Calculated properties

(010) olivine LiMgPO₄ surface by r2SCAN → E_surf 0.87 J/m2
AuSe₃ (P1̄) by r2SCAN+rVV10 → volume per atom 23.5 A^3/atom
ZnMo₄O₈ (C2) by r2SCAN+U → largest local moment 1.64 Bohr magnetons, J_s 0.00 T
AcS2 (P21/c) by GW (G0W0 from r2SCAN) → calculated band gap E_g 2.06 eV
Ru₃Si (P2₁/m) by r2SCAN (remark: the magnetic order is undecided) → largest local moment 0.35 Bohr magnetons, J_s 0.01 T, modulus of the electron spin polarization P(E_F) 4 %, ferromagnetic stabilization energy relative to the lowest competing magnetic order 0.0 meV per magnetic atom
FeIr (P4/nmm) by r2SCAN → calculated band gap E_g 0.00 eV
stannite Cu2CdSnS4 (I-42m) by HSE06 → calculated band gap E_g 1.09 eV [expt.: band gap 1.29 eV (stannite, direct)]
(101̄0) InZr₃F₁₃ surface (P3̄m1) by r2SCAN+rVV10 → E_surf 0.37 J/m2
Sc2WN4 (I4/mmm) by r2SCAN → magnetic moment per atom 0.00 μB/atom
Fe₃Ni₂Cu₃ (P4mm), double counting: fixed, bands: pbesol, kelvin: 600 by PBEsol+DMFT at 600 K with a fixed double counting → relative DMFT spectral weight of the magnetic ions at the poorer gap edge (taken as 0 for no gap or a gap set by a wide band) 0.00 %, mean persistent Fe moment (DMFT) 2.31 Bohr magnetons
Sc₂Te₂Se (Immm) by r2SCAN+rVV10 → ρ 5.11 g/cc, energy relative to competing phases 49 meV atom⁻¹, cohesive energy (E_coh) 4.80 eV/atom, DOS at the Fermi level 0.02 per eV per atom
CuFeRh₂O₅ (Cmcm) by r2SCAN+U (remark: the magnetic order is undecided) → magnetic moment per atom 0.36 μB/atom
LiFe₂Pd₃Al₆ (P4mm) by r2SCAN → enthalpy of formation -0.59 eV/atom
AuSnF₃ (P2₁/m) by r2SCAN+rVV10 → volume per atom 15.0 A^3/atom
MgSiO₃ (Pnma) by DD-r2SCANH → calculated band gap E_g 8.86 eV [expt.: MgSiO3 (enstatite, Pbca): band gap 8.8 eV (300 K, normal-incidence specular reflectance)]
MgFeAg₂ (P4/mmm) by r2SCAN → enthalpy of formation -0.05 eV/atom
Mn₃TiN₃ (Pm3̄m) by r2SCAN → magnetic moment per atom 0.46 μB/atom
TiTa₃N₆ (C2), compare: mixture by BEEF-vdW against the same mixture relaxed again → BEEF-vdW decomposition energy ΔE_d (compound minus competing-phase mixture) 58 meV atom⁻¹
orthorhombic Sb₂S₃ by r2SCAN+rVV10 → ρ 4.57 g/cc, energy relative to competing phases -68 meV atom⁻¹, cohesive energy (E_coh) 3.28 eV/atom [expt.: density 4.64 g/cm³ (288 to 298 K), cohesive energy 3.12 eV per atom (heats of formation)]
NiO₂ (Pa3̄) by r2SCAN+U → largest local moment 1.66 Bohr magnetons, J_s 0.00 T, ferromagnetic stabilization energy relative to the lowest competing magnetic order -16.1 meV per magnetic atom
MgTeO₃ (R3̄) by r2SCAN → shear modulus 21 GPa, Young's modulus (Y) 50 GPa
In₂RuO₅ (Pnma) by r2SCAN → enthalpy of formation -1.50 eV/atom
Rb₂KZrSeIF₄ (I4mm) by r2SCAN → volume per atom 27.6 A^3/atom
Ti2WO7 (P1), no spin by r2SCAN+rVV10 → calculated band gap E_g 0.68 eV
Ga₂Ge (P2/m) by r2SCAN → calculated band gap E_g 0.00 eV
SrGePN3 (P21/c) by r2SCAN → magnetic moment per atom 0.00 μB/atom
V₃As₂Se₃ (Pm) by r2SCAN+rVV10 (remark: the magnetic order is undecided) → magnetic moment per atom 0.03 μB/atom
Ni₃FeGaTcO₈ (R3m) by r2SCAN+U → enthalpy of formation -1.62 eV/atom
Ba3HfO5 (Amm2) by r2SCAN → enthalpy of formation -3.26 eV/atom
ZrCoNi₄ (F4̄3m), double counting: fixed, bands: r2scan, kelvin: 600 by r2SCAN+DMFT at 600 K with a fixed double counting → relative DMFT spectral weight of the magnetic ions at the poorer gap edge (taken as 0 for no gap or a gap set by a wide band) 0.00 %, mean persistent Co moment (DMFT) 1.58 Bohr magnetons
SiB₂O₅ (Cmc2₁) by r2SCAN → magnetic moment per atom 0.00 μB/atom
Ca₂CuIn (Pnma) by r2SCAN → magnetic moment per atom 0.00 μB/atom